Relaxed structures from a DFT study of In on Hf's site near the interface of amorphous HfO2 on amorphous In2O3

They can include metastable forms and reference structures, such as a clean host or a free molecule. Learned potentials proposed many of the starting structures, and made any amorphous part.

A periodic cell (Hf39In53O158, charge -1), relaxed in r2SCAN:
250
Lattice="11 0 0 0 11 0 0 0 26.2338" pbc="T T T"
O 10.89 9.504 0.017
Hf 7.722 8.16 0.2
O 5.852 9.488 0.248
Hf 5.569 5.508 0.317
O 9.529 7.157 0.255
O 10.992 4.594 0.414
O 3.889 6.483 0.538
In 9.844 0.247 0.622
O 1.076 0.844 0.571
In 1.809 5.719 0.576
O 7.739 0.883 0.742
O 2.724 3.697 0.994
O 2.807 9.683 1.119
In 5.737 0.362 1.383
In 0.769 2.928 1.418
In 4.348 8.316 1.436
O 3.786 1.287 1.592
O 6.501 7.223 1.649
O 8.676 9.348 1.658
O 9.911 1.997 1.881
In 10.723 8.337 1.901
In 7.935 2.881 2.036
O 5.579 4.629 2.096
O 1.505 7.256 2.09
In 2.131 0.159 2.449
O 6.104 2.035 2.632
In 4.192 3.086 2.693
O 1.023 4.76 2.896
O 8.26 4.745 3.005
O 0.208 10.189 3.074
O 5.629 10.159 3.194
O 1.377 1.959 3.286
In 7.49 9.168 3.318
In 6.502 5.944 3.45
O 4.262 7.5 3.404
In 10.158 5.334 3.612
O 10.01 7.452 3.726
In 2.364 6.444 3.793
In 10.288 1.42 3.902
O 8.252 2.003 4.077
O 3.503 4.52 4.174
O 7.155 7.581 4.509
O 2.695 10.555 4.484
In 6.345 0.944 4.553
O 4.347 2.005 4.632
O 10.429 3.415 4.738
In 1.574 3.607 4.666
In 4.249 9.041 4.861
O 7.922 10.435 4.901
In 0.817 9.6 5.052
O 2.251 8.043 5.288
O 6.428 5.005 5.405
In 8.313 3.572 5.518
O 1.27 5.586 5.566
In 8.961 7.512 5.643
O 10.717 0.467 5.681
O 9.246 5.483 5.677
In 4.806 3.712 5.808
In 3.216 0.864 6.119
O 5.119 10.686 6.122
O 6.69 2.385 6.199
O 1.833 2.542 6.432
O 10.376 8.878 6.456
O 4.64 7.912 6.641
In 9.004 10.539 6.643
In 10.767 4.93 7.039
In 2.638 6.713 6.994
O 4.191 5.186 7.228
In 6.031 6.321 7.152
O 7.604 7.872 7.194
O 4.22 2.328 7.447
O 9.633 3.084 7.401
In 0.335 1.566 7.53
O 1.887 10.864 7.552
In 6.011 1.346 7.847
In 5.763 9.305 7.896
O 7.418 10.759 8.025
O 1.593 4.999 8.128
O 10.121 6.46 8.318
O 10.135 0.076 8.383
In 2.971 3.572 8.55
O 7.299 5.109 8.578
O 1.716 7.667 8.573
In 0.366 9.218 8.572
O 4.699 10.921 8.939
In 8.294 7.128 9.085
O 5.937 7.575 9.089
In 8.704 3.457 9.333
O 1.518 2.117 9.352
In 2.663 0.284 9.557
O 6.628 2.351 9.58
In 0.747 6.023 9.739
O 9.567 8.837 9.684
O 10.488 4.298 9.917
In 8.642 10.782 9.99
O 4.047 4.149 10.187
In 6.039 4.451 10.169
O 1.36 9.928 10.395
O 9.327 1.784 10.617
O 6.696 9.963 10.681
In 5.608 0.749 10.811
In 0.36 2.846 11.102
In 5.673 7.954 11.134
O 7.943 7.253 11.16
O 3.558 7.383 11.245
O 3.633 1.043 11.279
O 7.841 4.237 11.283
O 1.66 4.726 11.514
O 0.456 7.135 11.451
O 5.736 5.853 11.726
In 9.688 8.257 11.81
In 2.001 8.59 11.869
In 3.653 5.378 11.986
O 9.019 10.272 12.055
In 8.276 2.564 12.424
O 6.732 1.15 12.463
In 7.666 5.846 12.741
O 1.02 1.633 12.772
O 10.218 3.675 12.85
In 3.098 2.132 12.972
In 0.232 5.503 12.971
O 4.452 3.632 13.101
O 5.934 8.637 13.086
In 7.176 10.253 13.243
O 0.211 9.011 13.293
O 9.493 6.786 13.416
O 3.151 9.174 13.477
In 10.322 10.861 13.564
O 9.264 1.588 14.027
O 3.979 5.981 14.148
O 7.181 3.449 14.158
O 1.53 4.038 14.258
O 3.692 1.019 14.612
Hf 0.145 2.669 14.58
O 6.732 5.981 14.587
In 4.577 8.081 14.648
O 8.836 9.435 14.632
Hf 5.373 4.313 14.797
O 0.79 6.483 14.759
In 2.273 10.435 14.806
Hf 10.464 8.018 15.143
O 6.878 0.372 15.158
O 0.53 0.566 15.165
Hf 2.441 5.54 15.536
Hf 7.931 2.216 15.629
O 9.681 3.649 15.643
O 1.196 8.871 15.729
O 6.35 8.521 15.791
O 3.571 3.856 15.937
Hf 4.907 0.627 16.232
O 3.785 9.857 16.241
O 5.899 2.629 16.289
O 9.206 6.55 16.263
O 3.358 7.205 16.345
Hf 7.128 6.85 16.435
Hf 8.049 10.05 16.488
O 9.137 0.818 16.586
O 0.892 2.488 16.606
O 5.681 5.376 16.71
O 10.004 9.312 16.884
Hf 9.396 4.755 17.276
Hf 0.087 0.812 17.403
O 1.752 5.097 17.395
Hf 2.323 8.581 17.362
O 8.047 3.25 17.48
O 6.261 10.753 17.51
O 3.654 1.231 17.67
Hf 2.568 3.156 17.655
O 7.816 8.368 17.819
O 1.464 10.439 17.932
Hf 6.238 4.008 17.997
O 0.678 7.518 18.139
O 7.647 5.628 18.25
O 4.391 3.506 18.566
O 10.607 4.484 18.791
Hf 9.935 8.628 18.81
O 8.496 10.393 18.82
O 10.067 1.595 19.041
O 1.481 1.709 18.968
Hf 6.581 9.687 19.137
O 3.15 9.057 19.234
Hf 2.907 0.18 19.372
Hf 1.215 5.862 19.359
O 5.824 7.856 19.394
O 3.164 6.262 19.615
O 2.122 3.918 19.658
O 9.094 7.178 19.902
O 4.955 10.736 19.914
Hf 0.232 2.963 20.135
O 6.146 4.481 20.094
Hf 7.158 6.415 20.194
O 10.499 9.91 20.265
Hf 8.949 0.609 20.424
Hf 4.083 3.708 20.528
Hf 4.03 7.686 20.525
O 7.207 1.808 20.595
O 0.532 7.436 20.67
O 3.669 1.732 20.785
O 7.187 10.259 21.065
O 0.281 4.933 21.202
O 1.931 10.777 21.225
O 9.581 2.507 21.347
O 8.422 5.156 21.309
Hf 5.614 0.798 21.519
O 5.497 6.652 21.524
Hf 0.857 9.117 21.732
Hf 7.449 3.5 21.827
Hf 9.911 6.545 21.835
O 1.088 2.489 22.006
O 3.194 4.743 22.007
O 7.812 7.624 21.977
O 2.803 8.076 22.072
O 5.373 2.871 22.153
O 9.335 0.137 22.377
O 10.027 8.538 22.647
O 4.269 10.944 22.734
Hf 2.475 1.079 22.826
Hf 8.057 9.571 22.881
Hf 1.319 4.463 23.032
O 6.476 4.779 23.225
O 0.643 6.469 23.24
Hf 10.239 1.803 23.282
Hf 6.523 6.8 23.367
O 6.8 0.32 23.531
O 8.213 2.771 23.507
Hf 4.453 4.407 23.622
O 6.179 8.83 23.649
O 0.82 0.612 23.829
O 3.002 2.832 23.827
O 1.171 9.05 23.826
O 9.191 6.3 23.889
O 10.751 3.672 24.016
O 4.591 6.438 23.996
Hf 2.649 7.32 24.02
O 2.506 5.242 24.525
Hf 5.049 10.314 24.532
Hf 10.489 7.882 24.681
O 8.603 9.035 24.802
O 3.151 0.434 24.871
O 3.547 8.922 24.916
O 9.375 1.131 25.021
Hf 7.448 1.775 25.098
In 9.402 4.778 25.335
O 6.907 6.564 25.427
O 4.982 3.895 25.521
O 5.495 1.145 25.582
O 1.298 7.399 25.618
Hf 1.802 10.088 25.564
In 3.548 2.25 25.878
O 7.851 3.604 26.181

A periodic cell (Hf39In53O158, charge -1), relaxed in r2SCAN:
250
Lattice="11 0 0 0 11 0 0 0 26.2338" pbc="T T T"
O 10.904 9.518 0.026
Hf 7.724 8.198 0.202
O 5.871 9.524 0.221
Hf 5.495 5.572 0.286
O 9.528 7.181 0.258
O 10.989 4.615 0.409
In 9.848 0.264 0.612
O 1.087 0.861 0.567
O 3.845 6.569 0.588
O 7.745 0.901 0.734
In 1.778 5.766 0.671
O 2.724 3.732 0.991
O 2.831 9.707 1.125
In 5.743 0.399 1.364
In 0.773 2.943 1.404
In 4.397 8.383 1.526
O 3.792 1.321 1.579
O 6.487 7.316 1.685
O 8.687 9.381 1.656
O 9.919 2.015 1.864
In 10.71 8.388 1.935
In 7.947 2.91 2.022
O 5.567 4.695 2.065
O 1.489 7.323 2.16
In 2.147 0.182 2.454
O 6.106 2.082 2.61
In 4.191 3.142 2.667
O 1.022 4.803 2.871
O 8.245 4.766 3.023
O 0.221 10.223 3.104
O 5.626 10.156 3.132
O 1.38 1.986 3.278
In 7.487 9.166 3.311
In 6.487 5.987 3.448
O 4.282 7.542 3.483
In 10.155 5.364 3.607
O 9.944 7.469 3.718
In 2.381 6.502 3.843
In 10.294 1.432 3.886
O 8.261 2.021 4.052
O 3.495 4.586 4.159
In 6.341 0.98 4.516
O 2.72 10.566 4.473
O 4.314 2.083 4.582
In 1.581 3.643 4.646
O 7.128 7.613 4.553
O 10.434 3.443 4.71
O 7.936 10.463 4.858
In 4.301 9.084 4.958
In 0.859 9.646 5.096
O 6.42 5.049 5.395
O 2.289 8.078 5.366
In 8.31 3.597 5.485
O 1.26 5.615 5.569
O 10.717 0.488 5.673
O 9.247 5.495 5.692
In 8.946 7.521 5.661
In 4.802 3.756 5.785
O 5.144 10.827 6.04
In 3.218 0.918 6.075
O 6.681 2.434 6.156
O 1.817 2.574 6.423
O 10.382 8.88 6.448
In 9.011 10.551 6.604
O 4.7 8.025 6.763
In 10.774 4.91 7.036
In 2.641 6.729 7.037
In 6.032 6.343 7.14
O 4.188 5.228 7.209
O 7.628 7.861 7.266
O 4.224 2.368 7.411
O 9.648 3.052 7.374
In 0.338 1.548 7.519
O 1.886 10.87 7.487
In 5.989 1.311 7.75
O 7.446 10.783 7.976
O 1.599 4.993 8.132
In 5.882 9.247 8.165
O 10.156 6.454 8.321
O 10.152 0.028 8.375
In 2.959 3.55 8.537
O 7.334 5.025 8.55
O 1.726 7.656 8.628
In 0.319 9.151 8.572
O 4.657 10.919 8.857
In 8.311 7.013 9.115
O 5.941 7.355 9.138
O 1.517 2.089 9.347
In 8.691 3.376 9.297
In 2.635 0.236 9.509
O 6.612 2.284 9.529
O 9.547 8.779 9.708
In 0.747 5.98 9.759
O 10.468 4.255 9.888
In 8.649 10.729 9.959
In 6.037 4.413 10.128
O 4.044 4.099 10.181
O 6.629 9.81 10.36
O 1.337 9.899 10.385
O 9.325 1.718 10.607
In 5.613 0.649 10.718
In 0.347 2.826 11.094
O 3.644 0.929 11.247
O 7.941 7.159 11.189
In 5.685 7.826 11.163
O 7.831 4.153 11.253
O 3.559 7.322 11.272
O 1.641 4.691 11.508
O 0.447 7.103 11.466
O 5.739 5.747 11.766
In 9.662 8.206 11.829
In 1.998 8.557 11.847
In 3.642 5.31 11.985
O 8.931 10.207 12.054
O 6.723 1.015 12.381
In 8.24 2.478 12.389
O 1.027 1.622 12.763
O 10.196 3.649 12.837
In 7.698 5.716 12.756
In 3.128 2.027 12.918
In 0.228 5.476 12.991
O 5.882 8.67 13.044
O 4.406 3.58 13.117
O 0.181 8.995 13.293
O 9.486 6.743 13.437
In 7.165 10.212 13.356
O 3.11 9.141 13.481
In 10.296 10.838 13.534
O 9.241 1.557 14.008
O 7.159 3.41 14.108
O 3.979 5.952 14.153
O 1.482 4.055 14.28
O 3.691 0.98 14.606
Hf 0.133 2.65 14.566
O 6.747 5.941 14.589
In 4.551 8.063 14.634
O 8.828 9.425 14.661
Hf 5.35 4.293 14.791
O 0.794 6.495 14.763
In 2.252 10.416 14.81
O 0.507 0.547 15.147
O 6.869 0.376 15.171
Hf 10.463 8.007 15.158
Hf 2.43 5.533 15.543
Hf 7.925 2.224 15.622
O 9.661 3.635 15.632
O 6.337 8.51 15.748
O 1.185 8.865 15.748
O 3.556 3.843 15.938
Hf 4.89 0.615 16.242
O 3.774 9.848 16.248
O 5.893 2.634 16.274
O 9.204 6.549 16.271
O 3.349 7.202 16.341
Hf 7.118 6.846 16.422
Hf 8.052 10.058 16.521
O 9.127 0.827 16.586
O 0.885 2.469 16.596
O 5.665 5.378 16.704
O 10.006 9.325 16.908
Hf 9.387 4.749 17.274
Hf 0.082 0.798 17.402
O 1.743 5.09 17.4
Hf 2.326 8.575 17.376
O 8.032 3.251 17.475
O 6.249 10.741 17.512
O 3.648 1.228 17.673
Hf 2.556 3.148 17.657
O 7.792 8.365 17.807
O 1.469 10.432 17.938
Hf 6.226 4.015 17.993
O 0.676 7.514 18.148
O 7.638 5.628 18.245
O 4.382 3.503 18.563
O 10.598 4.48 18.789
Hf 9.945 8.623 18.827
O 8.485 10.387 18.819
O 10.064 1.588 19.035
O 1.476 1.703 18.966
Hf 6.569 9.681 19.146
O 3.15 9.048 19.252
Hf 2.903 0.173 19.384
Hf 1.209 5.859 19.368
O 5.814 7.852 19.414
O 3.158 6.261 19.62
O 2.116 3.915 19.658
O 9.088 7.173 19.899
O 4.952 10.74 19.914
Hf 0.229 2.96 20.134
O 6.136 4.488 20.09
Hf 7.151 6.414 20.201
O 10.497 9.91 20.27
Hf 8.943 0.611 20.421
Hf 4.078 3.705 20.528
O 7.204 1.81 20.588
Hf 4.025 7.673 20.551
O 0.525 7.442 20.678
O 3.66 1.731 20.79
O 7.185 10.259 21.062
O 0.28 4.939 21.199
O 1.929 10.771 21.23
O 9.579 2.508 21.337
O 8.417 5.158 21.313
Hf 5.615 0.798 21.525
O 5.497 6.65 21.556
Hf 7.446 3.499 21.825
Hf 9.902 6.552 21.844
Hf 0.857 9.116 21.751
O 1.086 2.493 22.004
O 3.199 4.751 22
O 7.816 7.63 21.97
O 5.372 2.873 22.148
O 2.794 8.056 22.096
O 9.333 0.142 22.369
O 10.025 8.544 22.655
O 4.266 10.941 22.729
Hf 2.479 1.083 22.827
Hf 8.056 9.578 22.881
Hf 1.318 4.472 23.035
O 6.482 4.774 23.234
Hf 10.242 1.805 23.274
O 0.609 6.463 23.264
Hf 6.563 6.792 23.391
O 6.797 0.321 23.515
O 8.218 2.767 23.493
Hf 4.452 4.419 23.62
O 6.19 8.825 23.653
O 0.822 0.609 23.819
O 3.001 2.842 23.824
O 1.17 9.042 23.846
O 9.139 6.317 23.888
O 10.747 3.676 24.012
O 4.628 6.434 24.07
Hf 2.656 7.321 24.057
O 2.518 5.251 24.504
Hf 5.057 10.317 24.533
Hf 10.487 7.892 24.698
O 8.611 9.058 24.805
O 3.154 0.446 24.867
O 3.55 8.937 24.912
O 9.379 1.127 25.006
Hf 7.455 1.786 25.093
In 9.404 4.792 25.328
O 4.969 3.92 25.527
O 6.912 6.582 25.465
O 5.498 1.169 25.56
O 1.295 7.393 25.639
Hf 1.817 10.099 25.576
In 3.545 2.268 25.874
O 7.88 3.594 26.164

A periodic cell (Hf39In53O158, charge +1), relaxed in r2SCAN:
250
Lattice="11 0 0 0 11 0 0 0 26.2338" pbc="T T T"
O 10.872 9.495 0.012
Hf 7.705 8.139 0.22
Hf 5.562 5.489 0.307
O 9.512 7.154 0.266
O 5.828 9.467 0.263
O 10.96 4.57 0.426
O 3.864 6.444 0.518
In 9.817 0.233 0.614
O 1.065 0.836 0.552
In 1.778 5.692 0.61
O 7.727 0.871 0.73
O 2.717 3.679 0.977
O 2.781 9.692 1.108
In 5.737 0.342 1.394
In 0.765 2.896 1.378
In 4.29 8.29 1.377
O 3.794 1.28 1.592
O 6.494 7.178 1.637
O 8.655 9.342 1.679
O 9.907 1.979 1.872
In 10.714 8.345 1.9
In 7.935 2.858 2.025
O 5.585 4.6 2.079
O 1.506 7.285 2.078
In 2.134 0.163 2.444
O 6.117 2.016 2.646
In 4.207 3.069 2.696
O 1.047 4.792 2.874
O 8.271 4.713 3.001
O 0.202 10.208 3.071
O 1.387 1.969 3.264
In 7.481 9.157 3.346
O 5.643 10.18 3.251
In 6.522 5.908 3.427
O 4.245 7.508 3.358
In 10.162 5.336 3.581
O 10.013 7.458 3.728
In 2.371 6.455 3.771
In 10.311 1.422 3.886
O 8.271 1.971 4.091
O 3.535 4.496 4.177
O 7.144 7.544 4.508
O 2.706 10.565 4.479
In 6.374 0.941 4.582
In 1.596 3.62 4.633
O 4.391 1.971 4.658
O 10.451 3.427 4.719
In 4.242 9.035 4.817
In 0.82 9.606 5.03
O 7.884 10.384 4.99
O 2.252 8.057 5.277
O 6.45 4.951 5.391
In 8.328 3.554 5.51
O 1.301 5.6 5.544
In 8.966 7.529 5.633
O 10.727 0.481 5.677
O 9.235 5.496 5.653
In 4.835 3.663 5.831
In 3.248 0.855 6.119
O 5.116 10.639 6.188
O 6.731 2.323 6.264
O 1.91 2.573 6.407
O 10.385 8.899 6.459
O 4.644 7.853 6.583
In 9.008 10.559 6.677
In 10.78 4.997 6.986
In 2.672 6.705 6.963
In 6.062 6.314 7.076
O 4.22 5.15 7.23
O 7.585 7.941 7.167
O 9.691 3.14 7.382
In 0.371 1.632 7.46
O 4.247 2.253 7.52
O 1.94 10.88 7.551
In 5.771 9.322 7.772
In 6.063 1.376 8.014
O 1.59 5.012 8.103
O 7.473 10.761 8.236
O 10.227 0.117 8.333
O 10.113 6.53 8.281
In 2.983 3.588 8.507
In 0.385 9.195 8.508
O 7.283 5.268 8.582
O 1.766 7.673 8.561
In 8.27 7.208 9.07
O 5.931 7.731 9.084
O 4.796 10.873 9.158
O 1.496 2.168 9.313
In 8.735 3.567 9.278
In 2.627 0.34 9.535
O 6.848 2.556 9.479
In 0.746 6.055 9.688
O 9.554 8.902 9.658
O 10.463 4.399 9.969
In 8.887 10.966 9.956
In 6.047 4.437 10.139
O 4.049 4.166 10.156
O 1.319 9.95 10.344
O 9.444 1.88 10.622
In 0.367 2.884 11.075
In 5.469 7.791 11.071
In 5.299 0.402 11.156
O 7.824 7.358 11.169
O 3.419 1.109 11.347
O 7.855 4.314 11.279
O 3.424 7.291 11.313
O 0.387 7.125 11.408
O 1.623 4.689 11.52
O 5.679 5.828 11.746
In 9.633 8.275 11.773
In 1.905 8.603 11.811
In 3.603 5.264 11.986
O 5.819 9.568 12.015
O 8.951 10.283 11.968
O 6.902 1.078 12.136
In 8.286 2.618 12.386
In 7.652 5.852 12.704
O 0.879 1.558 12.753
O 10.199 3.699 12.878
In 0.167 5.523 12.909
In 2.926 2.211 13.092
O 4.45 3.558 13.081
O 0.188 9.028 13.219
In 7.247 10.373 13.347
O 9.437 6.835 13.39
O 3.096 9.227 13.397
In 10.396 10.927 13.398
O 9.251 1.577 13.995
O 7.149 3.352 14.101
O 3.823 5.882 14.13
O 1.586 3.852 14.177
O 6.696 5.809 14.528
O 3.707 0.964 14.565
Hf 0.068 2.636 14.597
O 8.89 9.494 14.6
O 0.713 6.38 14.746
In 4.031 7.931 14.681
Hf 5.346 4.2 14.791
In 2.224 10.457 14.805
O 6.094 8.102 14.92
O 6.953 0.61 15.139
Hf 10.396 7.999 15.129
O 6.255 9.546 15.104
O 0.49 0.542 15.164
Hf 2.325 5.364 15.542
Hf 7.948 2.297 15.65
O 9.678 3.687 15.666
O 1.153 8.847 15.692
O 3.532 3.75 15.932
Hf 4.938 0.512 16.172
O 9.096 6.508 16.187
O 3.723 9.729 16.214
O 5.89 2.672 16.277
Hf 7.059 6.771 16.329
O 3.183 7.048 16.398
Hf 8.08 10.138 16.456
O 9.192 0.859 16.611
O 0.889 2.476 16.591
O 5.597 5.364 16.675
O 9.835 9.038 16.914
Hf 9.36 4.79 17.311
O 7.161 8.485 17.337
Hf 0.088 0.838 17.428
O 1.71 4.977 17.411
Hf 2.259 8.542 17.377
O 8.032 3.286 17.523
O 6.33 10.951 17.526
O 3.592 1.087 17.586
Hf 2.582 3.058 17.669
Hf 6.197 4.014 17.982
O 0.705 7.399 18.091
O 1.234 10.283 18.053
O 7.579 5.686 18.188
O 4.402 3.378 18.569
O 10.575 4.467 18.808
O 8.528 10.191 18.785
Hf 10.176 8.65 18.934
O 10.045 1.564 19.047
O 1.478 1.653 18.955
Hf 6.542 9.687 19.06
O 3.159 9.033 19.189
Hf 2.902 0.132 19.396
Hf 1.236 5.792 19.351
O 5.82 7.873 19.44
O 3.167 6.244 19.602
O 2.127 3.861 19.655
O 8.983 7.326 19.772
O 4.947 10.715 19.893
Hf 0.212 2.936 20.138
O 6.125 4.485 20.071
Hf 7.124 6.426 20.2
Hf 8.929 0.548 20.421
O 10.505 9.993 20.39
Hf 4.094 3.66 20.531
Hf 4.021 7.668 20.534
O 7.202 1.788 20.584
O 0.434 7.51 20.573
O 3.651 1.684 20.785
O 7.189 10.228 21.017
O 0.292 4.943 21.171
O 8.451 5.151 21.229
O 1.955 10.729 21.231
O 9.569 2.482 21.337
Hf 5.625 0.766 21.518
O 5.47 6.641 21.527
Hf 7.463 3.49 21.795
Hf 9.885 6.557 21.832
Hf 0.864 9.113 21.799
O 1.08 2.475 21.989
O 3.195 4.715 21.981
O 7.816 7.574 21.977
O 5.376 2.847 22.127
O 2.764 8.046 22.063
O 9.264 0.149 22.393
O 10.003 8.536 22.661
O 4.258 10.92 22.725
Hf 2.482 1.073 22.818
Hf 8.029 9.559 22.878
Hf 1.313 4.457 23.006
O 6.474 4.777 23.173
O 0.641 6.482 23.171
Hf 10.227 1.788 23.274
Hf 6.5 6.791 23.377
O 6.772 0.308 23.503
O 8.2 2.774 23.493
Hf 4.448 4.396 23.604
O 6.15 8.823 23.617
O 0.809 0.574 23.788
O 3.009 2.818 23.81
O 9.208 6.272 23.878
O 1.159 9.023 23.859
O 10.753 3.66 23.997
O 4.578 6.423 23.998
Hf 2.627 7.296 24.038
O 2.493 5.222 24.489
Hf 5.03 10.301 24.527
Hf 10.46 7.866 24.696
O 8.563 9.01 24.8
O 3.141 0.433 24.857
O 3.526 8.906 24.934
O 9.365 1.133 25.016
Hf 7.433 1.771 25.085
In 9.395 4.739 25.318
O 6.901 6.549 25.416
O 4.995 3.875 25.494
O 5.491 1.118 25.579
O 1.252 7.322 25.607
Hf 1.782 10.11 25.562
In 3.562 2.245 25.869
O 7.838 3.586 26.171

A periodic cell (Hf39In53O158, charge +1), relaxed in r2SCAN:
250
Lattice="11 0 0 0 11 0 0 0 26.2338" pbc="T T T"
O 10.868 9.506 0.018
Hf 7.701 8.155 0.214
Hf 5.581 5.481 0.306
O 9.508 7.157 0.257
O 5.831 9.475 0.269
O 10.965 4.578 0.423
O 3.881 6.437 0.524
In 9.822 0.246 0.615
O 1.069 0.842 0.561
In 1.79 5.692 0.569
O 7.73 0.882 0.739
O 2.72 3.678 0.984
O 2.781 9.682 1.119
In 5.742 0.342 1.403
In 0.767 2.907 1.391
In 4.301 8.288 1.371
O 3.797 1.276 1.602
O 6.509 7.187 1.652
O 8.654 9.338 1.687
O 9.911 1.985 1.887
In 10.71 8.335 1.891
In 7.935 2.855 2.023
O 5.601 4.591 2.079
O 1.491 7.255 2.07
In 2.136 0.157 2.448
O 6.124 2.009 2.665
In 4.218 3.062 2.696
O 1.043 4.76 2.883
O 8.288 4.71 2.982
O 0.203 10.196 3.066
O 1.385 1.954 3.276
In 7.477 9.13 3.349
O 5.648 10.172 3.265
In 6.543 5.892 3.424
O 4.242 7.501 3.353
In 10.168 5.327 3.582
O 10.02 7.454 3.738
In 2.378 6.437 3.754
In 10.316 1.419 3.898
O 8.276 1.964 4.109
O 3.549 4.475 4.177
O 7.141 7.523 4.526
O 2.703 10.545 4.482
In 6.383 0.919 4.595
In 1.615 3.6 4.633
O 4.393 1.941 4.669
O 10.466 3.421 4.758
In 4.241 9.015 4.82
In 0.812 9.577 5.012
O 7.889 10.359 4.999
O 2.254 8.039 5.275
O 6.462 4.913 5.383
In 8.322 3.53 5.533
O 1.319 5.587 5.528
O 9.222 5.482 5.643
In 8.97 7.518 5.642
O 10.732 0.461 5.682
In 4.853 3.62 5.837
In 3.247 0.826 6.119
O 5.106 10.602 6.212
O 6.725 2.286 6.291
O 1.922 2.558 6.418
O 10.395 8.883 6.467
O 4.646 7.818 6.583
In 9.011 10.542 6.687
In 10.791 4.957 6.934
In 2.681 6.682 6.95
In 6.071 6.287 7.052
O 4.228 5.111 7.211
O 7.576 7.925 7.178
O 9.705 3.118 7.389
In 0.375 1.608 7.463
O 4.241 2.185 7.556
O 1.945 10.857 7.563
In 5.761 9.295 7.787
In 6.062 1.332 8.062
O 1.585 4.991 8.079
O 10.123 6.49 8.235
O 10.225 0.102 8.342
O 7.475 10.723 8.251
In 2.975 3.566 8.477
In 0.431 9.2 8.495
O 7.303 5.27 8.562
O 1.806 7.651 8.577
In 8.302 7.186 9.048
O 5.893 7.714 9.102
O 1.501 2.156 9.312
In 8.767 3.547 9.279
O 4.823 10.819 9.255
O 6.891 2.563 9.446
In 2.669 0.352 9.53
In 0.727 6.04 9.646
O 9.595 8.865 9.64
O 10.466 4.402 10.005
In 8.882 10.944 9.971
O 4.065 4.199 10.088
In 6.075 4.41 10.099
O 1.366 9.944 10.32
O 9.466 1.859 10.62
In 0.373 2.862 11.079
In 5.587 7.75 11.098
O 7.85 7.343 11.153
In 5.224 0.271 11.326
O 7.87 4.267 11.276
O 3.4 1.102 11.379
O 0.475 7.101 11.383
O 1.662 4.64 11.511
O 5.714 5.77 11.703
In 9.701 8.238 11.744
O 3.565 7.348 11.791
In 1.914 8.652 11.828
O 6.979 0.933 12.025
In 3.647 5.17 11.954
O 9.023 10.233 11.956
O 5.776 9.451 12.248
In 8.273 2.561 12.376
In 7.711 5.804 12.695
O 0.872 1.557 12.761
O 10.193 3.692 12.878
In 0.217 5.495 12.892
O 4.499 3.472 13.034
In 2.902 2.216 13.134
O 0.233 8.997 13.181
O 9.482 6.812 13.348
O 3.081 9.421 13.385
In 7.366 10.283 13.362
In 10.466 10.912 13.41
O 9.227 1.535 13.988
O 7.131 3.284 14.105
O 3.869 5.731 14.083
O 1.574 3.859 14.187
In 4.055 7.805 14.176
O 6.654 5.855 14.45
O 3.728 1.017 14.612
Hf 0.039 2.652 14.603
O 9.104 9.608 14.608
O 0.756 6.388 14.713
Hf 5.35 4.185 14.762
O 7.027 8.598 14.913
In 2.256 10.505 14.9
O 6.893 0.373 15.119
Hf 10.427 7.984 15.126
O 0.512 0.603 15.19
O 5.673 8.297 15.405
Hf 2.366 5.403 15.536
Hf 7.917 2.191 15.647
O 9.601 3.638 15.643
O 1.129 8.893 15.696
O 3.531 3.748 15.926
O 9.085 6.492 16.137
O 3.204 7.19 16.129
Hf 4.881 0.647 16.282
O 5.88 2.614 16.281
Hf 7.016 6.84 16.283
O 3.662 9.944 16.406
Hf 8.121 10.037 16.483
O 9.168 0.81 16.617
O 0.843 2.549 16.622
O 5.617 5.346 16.613
O 9.837 8.963 16.939
Hf 9.316 4.789 17.272
Hf 2.337 8.576 17.314
Hf 0.076 0.878 17.445
O 1.777 5.073 17.413
O 8 3.263 17.495
O 7.231 8.45 17.489
O 6.334 10.9 17.485
O 3.592 1.238 17.691
Hf 2.55 3.115 17.69
Hf 6.199 4.046 17.975
O 1.242 10.324 18.036
O 0.756 7.449 18.099
O 7.566 5.701 18.161
O 4.372 3.521 18.557
O 10.574 4.516 18.759
O 8.546 10.213 18.802
O 10.005 1.615 19.042
O 1.436 1.684 18.973
Hf 10.21 8.655 18.953
Hf 6.547 9.702 19.073
O 3.13 9.028 19.207
Hf 1.228 5.841 19.343
Hf 2.867 0.143 19.393
O 5.798 7.906 19.486
O 3.177 6.232 19.629
O 2.093 3.895 19.66
O 9.015 7.32 19.795
O 4.925 10.751 19.865
Hf 0.178 2.984 20.133
O 6.141 4.509 20.059
Hf 7.126 6.449 20.182
Hf 8.919 0.574 20.422
O 10.522 10.028 20.394
Hf 4.074 3.725 20.524
Hf 4.009 7.679 20.547
O 7.19 1.817 20.582
O 0.447 7.545 20.581
O 3.647 1.734 20.764
O 7.17 10.269 21.024
O 0.261 4.98 21.165
O 8.428 5.184 21.247
O 1.964 10.761 21.238
O 9.551 2.518 21.342
Hf 5.589 0.811 21.479
O 5.468 6.623 21.53
Hf 7.449 3.517 21.801
Hf 9.872 6.59 21.827
Hf 0.862 9.149 21.807
O 1.063 2.511 21.988
O 3.17 4.745 21.996
O 7.802 7.614 21.968
O 5.358 2.893 22.113
O 2.763 8.077 22.079
O 9.255 0.177 22.393
O 9.999 8.566 22.662
O 4.264 10.968 22.727
Hf 2.469 1.109 22.82
Hf 8.015 9.589 22.884
Hf 1.292 4.489 23.006
O 6.473 4.787 23.206
O 0.632 6.511 23.176
Hf 10.216 1.818 23.273
Hf 6.497 6.805 23.365
O 6.78 0.319 23.54
O 8.184 2.782 23.494
Hf 4.44 4.414 23.605
O 6.141 8.837 23.621
O 0.798 0.604 23.779
O 3.003 2.838 23.82
O 9.194 6.301 23.875
O 1.155 9.052 23.864
O 10.732 3.693 23.997
O 4.569 6.439 23.993
Hf 2.627 7.319 24.038
O 2.473 5.243 24.506
Hf 5.029 10.326 24.522
Hf 10.457 7.889 24.69
O 8.563 9.034 24.804
O 3.131 0.443 24.859
O 3.53 8.92 24.94
O 9.368 1.163 25.026
Hf 7.43 1.78 25.086
In 9.384 4.774 25.331
O 6.892 6.571 25.416
O 4.983 3.885 25.495
O 5.485 1.132 25.596
O 1.256 7.358 25.61
Hf 1.786 10.111 25.575
In 3.558 2.249 25.874
O 7.824 3.613 26.177
